| formula | case | theory | remark | result |
|---|---|---|---|---|
| bare β-Si3N4(0001) | Mo atom (in C5MoO5; bonded to 5 C, and to N and Si of the surface) of reacted Mo(CO)6 (split into C5MoO5 (on N and Si) and CO (on N and Si)), coverage 0.67 per nm² | HSE06 ΔSCF on r²SCAN+rVV10 geometries | its lab check passed, but had no case like this; the surface is metastable, as it has a lower form; its calibration, in a metal, may not carry over; other products may be lower; less sure for a transition metal in a compound | Mo 3d5/2 binding energy (referenced to the vacuum level of the adsorbate-free surface, calibrated to one measured line) 234.19 eV |
| Mo(110)-(2×1) with 0.5 ML of O in threefold hollow sites | surface Mo atom (bonded to O and 10 Mo, and to N of the adsorbate; 0.9 Å below the adsorbate-free surface's top heavy atom; one of 2 alike) beside reacted Hf(NEtMe)4 (split into C9H24HfN3 (on Mo and O) and C3H8N (on Mo)), at a coverage of 0.55/nm² | r²SCAN ΔSCF on r²SCAN+rVV10 geometries | its lab check passed, but had no case like this; other products may be lower | BE(Mo 3d5/2) relative to the Fermi edge with single-line experimental calibration 227.99 eV; Mo 3d5/2 chemical shift referenced to the substrate's own Mo 3d5/2 line 0.10 eV; initial-state term of ΔE_B(Mo 3d5/2) relative to the substrate line 0.27 eV; final-state contribution to the Mo 3d5/2 core-level shift relative to the substrate peak -0.17 eV |
| α-cristobalite SiO2 (101) with silanol number α_OH = 4.9 nm⁻² (single silanols) | Mo atom (in a molecule with no bond to the surface; bonded to 12 C) of intact adsorbed Mo(C6H6)2, at a coverage of 0.61/nm² | HSE06 ΔSCF on r²SCAN+rVV10 geometries | its lab check passed, but had no case like this; its calibration, in a metal, may not carry over; less sure for a transition metal in a compound | Mo 3d5/2 binding energy (referenced to the vacuum level of the adsorbate-free surface, calibrated to one measured line) 232.68 eV |
| HfO2(-111) (monoclinic, fluorinated, F coverage 18.3 nm⁻²) | Mo atom (bonded to O and 4 Cl, and to F of the surface) of intact adsorbed MoOCl4, at a coverage of 0.76/nm² | r²SCAN ΔSCF on r²SCAN+rVV10 geometries | its lab check passed, but had no case like this; the surface is metastable, as it has a lower form; its calibration, in a metal, may not carry over; functionals disagree widely; less sure for a transition metal in a compound | Mo 3d5/2 binding energy (referenced to the vacuum level of the adsorbate-free surface, calibrated to one measured line) 239.12 eV |
| H_fcc/Ru(0001) at θ_H = 1 | Mo atom (in C12H31MoN4, which has no bond to the surface; bonded to 4 N) of reacted Mo(NtBu)2(NMe2)2 (turned into C12H31MoN4 (with H from the slab, with no bond to the surface)), at a coverage of 0.63/nm² | r²SCAN ΔSCF on r²SCAN+rVV10 geometries | its lab check passed, but had no case like this; its calibration, in a metal, may not carry over; other products may be lower; a charge-transfer final state, so the main line may lie higher; less sure for a transition metal in a compound | BE(Mo 3d5/2) relative to the Fermi edge with single-line experimental calibration 230.38 eV |
| bare θ-TaN(0001), ending in Ta | Mo atom (in C6MoO6; bonded to 6 C, and to 2 Ta of the surface) of reacted Mo(CO)6 (split into C5MoO5 (on Ta) and CO (on Ta)), coverage 1.12 per nm² | RPBE ΔSCF on r²SCAN+rVV10 geometries | its lab check passed, but had no case like this; the surface is metastable, as it has a lower form; its calibration, in a metal, may not carry over; other products may be lower; less sure for a transition metal in a compound | BE(Mo 3d5/2) relative to the Fermi edge with single-line experimental calibration 227.99 eV |
| Ir(111)-(2×2)-O (θ = 1/4, fcc sites) | Mo atom (bonded to O and 4 Cl, and to O of the surface) of intact adsorbed MoOCl4, at a coverage of 0.98/nm² | RPBE ΔSCF on r²SCAN+rVV10 geometries | its lab check passed, but had no case like this; its calibration, in a metal, may not carry over; at best metastable, as a reacted form is lower; less sure for a transition metal in a compound | BE(Mo 3d5/2) relative to the Fermi edge with single-line experimental calibration 229.67 eV |
| H-terminated Ge(100)-(2×1) (one H per dimer atom) | Mo atom (in Cl2MoO2; bonded to 2 O and 2 Cl, and to Ge of the surface) of reacted MoO2Cl2 (inserted into a surface Ge-Ge bond), at a coverage of 0.78/nm² | PBEsol ΔSCF on r²SCAN+rVV10 geometries | its lab check passed, but had no case like this; its calibration, in a metal, may not carry over; other products may be lower; less sure, as electrons probably drifted into a level that the hole pulls down; less sure for a transition metal in a compound | Mo 3d5/2 binding energy (referenced to the vacuum level of the adsorbate-free surface, calibrated to one measured line) 235.32 eV |